TiC (space group Fm-3m), interstitial Fe | PBEsol on r²SCAN geometries (remark: not checked against measurements) | heat of solution of Fe from bulk iron 5.87 eV
Mn interstitial in a-Al2O3, charge +1, Fermi level at the gap centre, ⟨lowest-energy site⟩ averaged over the simulation cells | DD-PBE0 on r²SCAN geometries (remark: not checked against measurements; a learned potential made the glass; charge or spin leaves the guest in some cells; an electronic state is unsure) | E_sol vs. isolated Mn atom -1.75 eV
hexagonal V2AlC (vanadium aluminum carbide) (space group P63/mmc), Pd_i center | r²SCAN (remark: not checked against measurements) | heat of solution of Pd from bulk palladium 2.06 eV
orthorhombic TiSi (titanium monosilicide) (space group Pnma), Pt_Si center | r²SCAN (remark: not checked against measurements) | solution energy of Pt relative to bulk Pt and bulk Si 0.38 eV
Ti dissolved interstitially in a-SiCN:H with 39% H, charge +2, Fermi level at the gap centre, ⟨lowest-energy site⟩ averaged over the simulation cells | PBEsol on r²SCAN geometries (remark: not checked against measurements; the glass is a bond-switching model; the glass settled further in some cells) | insertion energy relative to bulk Ti 2.14 eV | E_sol vs. isolated Ti atom -3.68 eV
AuAl2 (space group Fm-3m), Mo on Au's site, rich limits set by the pure elements or spontaneous vacancies, ignoring other compounds | r²SCAN (remark: not checked against measurements) | dissolution energy of Mo from bulk Mo (Au-rich) 3.31 eV | dissolution energy of Mo from bulk Mo (Al-rich) 1.86 eV
orthorhombic IrSi (iridium monosilicide) (space group Pnma), K_Si center, Δμ_i ≤ 0 and vacancy E_f ≥ 0 as the only bounds on the rich limits, no limits from other compounds | optB86b-vdW on r²SCAN geometries (remark: not checked against measurements; may not be converged with the cell's size) | dissolution energy of K from bulk K (Ir-rich) 4.37 eV | dissolution energy of K from bulk K (Si-rich) 5.66 eV
cubic ZrC (zirconium carbide) (space group Fm-3m), Mo_i center | PBEsol on r²SCAN geometries (remark: not checked against measurements) | heat of solution of Mo from bulk molybdenum 8.69 eV
ZrSi2 (space group Cmcm), interstitial O, most stable site, O next to 1 Si and 1 Zr, O taken from O2 gas | RPBE on rescaled r²SCAN geometries (remark: not checked against measurements) | solution energy without ZPE correction -0.88 eV | energy of dissolution (r2SCAN ZPVE included) -0.84 eV
PtAl2 (space group Fm-3m), La on Al's site | optB86b-vdW on r²SCAN geometries (remark: not checked against measurements; may not be converged with the cell's size) | solution energy of La relative to bulk La and bulk Al 1.41 eV
cubic ScAl (space group Pm-3m), Re_Sc center | optB86b-vdW on r²SCAN geometries (remark: not checked against measurements) | solution energy of Re relative to bulk Re and bulk Sc 1.80 eV
trigonal W2C (ditungsten carbide) (space group P-31m), Ir_C center, most favorable crystallographically distinct site | optB86b-vdW on r²SCAN geometries (remark: not checked against measurements) | Ir impurity formation energy, referenced to bulk Ir and diamond 4.51 eV
hexagonal MoP (molybdenum phosphide) (space group P-6m2), Ca_Mo center, Δμ_i ≤ 0 and vacancy E_f ≥ 0 as the only bounds on the rich limits, no limits from other compounds | r²SCAN (remark: not checked against measurements) | dissolution energy of Ca from bulk Ca (Mo-rich) 1.53 eV | dissolution energy of Ca from bulk Ca (P-rich) 0.12 eV
cubic Ni3Si (trinickel silicide) (space group Pm-3m), bromine trapped by the nickel vacancy, Br coordinated by 11 Ni and 1 Si, one Si displaced from its site onto the Ni sublattice, vacancy formation energy included, Br referenced to Br2 gas and removed Ni to elemental Ni | r²SCAN+rVV10 on rescaled r²SCAN geometries (remark: not checked against measurements) | solution energy without ZPE correction 4.65 eV | energy of dissolution (r2SCAN ZPVE included) 4.67 eV
cubic RuSi (ruthenium monosilicide) (space group Pm-3m), In_Ru center | r²SCAN (remark: not checked against measurements; may not be converged with the cell's size) | solution energy of In relative to bulk In and bulk Ru 5.62 eV
interstitial Sr in organosilicate glass (SiCOH), CH3/Si = 1/3, charge +2, Fermi level at the gap centre, ⟨lowest-energy site⟩ averaged over the simulation cells | PBEsol on r²SCAN geometries (remark: not checked against measurements; the glass is a bond-switching model) | insertion energy relative to bulk Sr -1.49 eV | E_sol vs. isolated Sr atom -3.30 eV